We ran ωB97X-D3(BJ) on the formation of CrO(OH)₂Cl₂ from CrO₂Cl₂ and H₂O via gas-phase addition and found that its Hirshfeld stockholder charge of the first reactant's chromium atom is 0.70 e, its reacting H-O bond distance in reactant 2 is 0.96 Å and its MBO(H–O) for the reacting bond in the second reactant is 1.00.
We ran HSE06 on r2SCAN+rVV10 geometries on polar Pca2₁ HfO₂ containing Ca on 3.12% of cation sites together with compensating O-site vacancies on 1.56% of O sites ((111) film, equibiaxial strain 0%, one SQS realization (Hf₃₁CaO₆₃), lowest unconstrained path found for polarization switching in 32 f.u.) and found that its calculated energy band gap (at the transition state) is 5.51 eV.
We ran HISS on an O vacancy near the interface of monoclinic-phase HfO₂(001) on an amorphous SiO₂ layer (5.9 Å into the monoclinic HfO2 from interface 1, total charge 0, reaction: among the atoms of the O vacancy + H2, a step that breaks Hf-H, Hf-H and Hf-H and forms Hf-H and Hf-H) (remark: one path at one site in one model; not checked against measurements) and found that its EIS − E(site⁰) − E(H₂, gas) is -0.96 eV and its energy of the reaction-path end point relative to the neutral site and H₂ at infinite separation is -0.84 eV.
When an isolated pair of neutral O and Na atoms (lowest electronic state found, classical scattering by the repulsive part of the potential, Na striking O at rest, by laboratory energy) is calculated with scalar-relativistic r2SCAN (remark: not checked against measurements), the Sn at 244 eV is 196 eV Å², the Sn at 731 eV is 307 eV Å², the Sn at 2437 eV is 447 eV Å² and the Sn at 7311 eV is 496 eV Å².
When the reaction Rh(Me-amd)(CO)* → Rh(Me-amd)* + CO* on Si-terminated MnP-type RhSi(011) (axes b < a < c) (Me-amd: N,N'-dimethylacetamidinate) is calculated with harmonic transition-state theory on rev-vdW-DF2 (remark: this method missed its lab check on barriers), the 200 °C forward rate constant, log10(k/s⁻¹) is -0.3, the 300 °C forward rate constant, log10(k/s⁻¹) is 2.0, the 400 °C forward rate constant, log10(k/s⁻¹) is 3.6 and the log10(k_rev/s⁻¹) at 300 °C, per site at unit coverages is 7.3.
We ran r2SCAN+rVV10 on Ge-doped tetragonal ZrO₂ (P42/nmc) with 6.25% of the cation sites substituted (in-plane lattice fixed to the polar phase's (111) plane at +3% biaxial strain, most stable orientation of this phase, one Zr₃₀Ge₂O₆₄ special quasirandom structure) (remark: the tetragonal cell is distorted, and is tetragonal only on average) and found that its average QTAIM atomic charge of Ge is 2.48 e, its average QTAIM atomic charge of Zr is 2.69 e and its average QTAIM atomic charge of O is -1.34 e.
When the etch step (*Si)3Si• + SF4(g) → (*Si)3SiF + SF3(g) (the dangling bond taking F from SF4) on Si(111), with one F on each top Si atom (1.15 nm² cell) is calculated with rev-vdW-DF2//r2SCAN+rVV10 (remark: not checked against measurements), the pre-reaction adsorption energy, negative for a bound state is -0.29 eV, the energy of reaction between the separated reactants and the separated products is -1.65 eV, the energy of reaction from the isolated reactants to the adsorbed products, without desorption is -1.79 eV and the E_des(product) is 0.13 eV.
We ran scalar-relativistic r2SCAN on a free pair of neutral carbon and krypton atoms (in the lowest electronic state located) and found that its energy spacing of the two most stable electronic configurations identified at an interatomic distance of 0.125 Å is 0.19 eV, its energy spacing of the two most stable electronic configurations identified at an interatomic distance of 0.15 Å is 0.30 eV, its energy spacing of the two most stable electronic configurations identified at an interatomic distance of 0.2 Å is 0.01 eV, its energy spacing of the two most stable electronic configurations identified at an interatomic distance of 0.25 Å is 0.24 eV, its energy spacing of the two most stable electronic configurations identified at an interatomic distance of 0.3 Å is 0.08 eV and its energy spacing of the two most stable electronic configurations identified at an interatomic distance of 0.35 Å is 0.57 eV.
When L12 lanthanum tristannide (space group Pm-3m, #221) (at the r2SCAN equilibrium geometry) is calculated with r2SCAN with spin–orbit coupling + Boltzmann transport with a constant mean free path (remark: not checked against measurements), the orbital contribution to the transverse MR ratio (3-axis avg., B·λ = 100 T·nm) is 2.0 %, the orbital contribution to the transverse MR ratio (3-axis avg., B·λ = 1000 T·nm) is 47 %, the longitudinal orbital MR (three-axis average, field × mean free path = 100 T nm) is 1.4 % and the longitudinal orbital MR (three-axis average, field × mean free path = 1000 T nm) is 23 %.
We ran r2SCAN with semicore states on an O atom (bonded to 2 In and 1 Ga at 1.87 to 2.24 Å) in amorphous InGaZnO4 (cooled at 270 K/ps) (defect-free, quenched sample 2) (remark: such values missed their lab check; a learned potential made the glass) and found that its ¹⁷O quadrupole coupling constant (C_Q) is 4.29 MHz.
We ran rev-vdW-DF2//r2SCAN+rVV10 on the reaction Ru(EtCp)2 → C14H17Ru* + H* (by C-H scission; Ru(EtCp)2 = bis(ethylcyclopentadienyl)ruthenium) at a full inhibitor layer of 1-hexyne (bound by BuCCH → C6H9* + ½ H2; 6.3 per nm²) on clean (0001) surface of ruthenium (1.57 nm² periodic slab model) (remark: not checked against measurements; a surface atom is drawn up, over an unknown barrier; from a constrained structure, not a true saddle) and found that its apparent activation energy relative to the separated reactants is 5.18 eV, its activation barrier relative to the adsorbed state is 5.71 eV and its increase in TS energy caused by the inhibitor, relative to the uninhibited surface, each at its best site is 7.01 eV.
When a vacant Y site in cubic yttrium oxide (space group Ia-3, #206) (charge +1, spin 1, on the Y site with 6 O at a mean 2.28 Å, about C1 symmetry, nucleus: O with 1 O at 1.32 Å and 2 Y at 2.58 to 2.62 Å, 3.84 Å from the atom with the most spin, mean of 2 alike) is calculated with r2SCAN on HSE06 geometries (remark: the state is in doubt; the sign means little, as η is near 1), the CQ(¹⁷O) is 14.7 MHz.
When kingstonite (Rh3S4) (space group C2/m) (r2SCAN structure, axes c < a < b) is calculated with LAK + Boltzmann transport with a constant mean free path (remark: not checked against measurements), the orbital contribution to the transverse MR ratio (3-axis avg., B·λ = 100 T·nm) is 0.80 %, the orbital contribution to the transverse MR ratio (3-axis avg., B·λ = 1000 T·nm) is 28 %, the longitudinal orbital MR (three-axis average, field × mean free path = 100 T nm) is 0.44 % and the longitudinal orbital MR (three-axis average, field × mean free path = 1000 T nm) is 19 %.
We ran ωB97M-V//r2SCAN+rVV10 on an inhibitor layer of (tert-butyl)(dimethylamino)dimethylsilane (bound by SiMe2(tBu)(NMe2) + H* → SiC6H15* + C2H7N) on methylated amorphous SiO2 (a model of SiOCH), with 2.8 Si-CH3 and 1.4 OH per nm² (1.45 nm² cell) (remark: r2SCAN+rVV10 missed its lab check on layers' densities and losses; one more molecule would fit; one patch of a glass that a learned potential made; the slab may have a lower form) and found that its saturated surface coverage, with filling stopped when sites run out or the energy gain per further molecule is more than 0.6 eV below that of the first is 0.7 molecules per nm².
When the reaction HfCl4 → HfCl3* + Cl* at a full inhibitor layer of diethyl sulfide (bound by Et2S → C4H9S* + ½ H2; 2.7 per nm²) on clean (111) surface of copper (1.48 nm² periodic slab model) is calculated with rev-vdW-DF2//r2SCAN+rVV10 (remark: not checked against measurements; a higher saddle may lie on the way; the inhibitors move aside, over an unknown barrier), the apparent activation energy relative to the separated reactants is -0.38 eV, the activation barrier relative to the adsorbed state is 0.33 eV and the increase in TS energy caused by the inhibitor, relative to the uninhibited surface, each at its best site is 0.26 eV.
We ran one-shot HSE06 on r2SCAN+rVV10 orbitals and geometries on a vacuum-separated HfO₂ (001) slab containing 8 cation planes and constructed from the non-centrosymmetric orthorhombic structure (space group Pca2_1) (2 adsorbed H₂O per face in a 26 Å² cell, negative face given 1 H⁺ taken from the positive face, polar direction c) (remark: not checked against measurements; sensitive to the arrangement of H; the k-mesh can miss a band edge) and found that its ionisation energy EI on the P+ side is 6.80 eV, its ionization potential of the negatively polarized surface is 5.87 eV, its electron affinity χ of the positively poled surface is 1.57 eV, its P− surface electron affinity is 0.65 eV and its calculated energy band gap (counting any surface states) is 5.22 eV.